Formula  Space group  System  Functional  Surface energy per unit area [J/m^2]
Co<sub>2</sub>ZnSb  P-3m1  (0001) surface plane  r²SCAN  0.09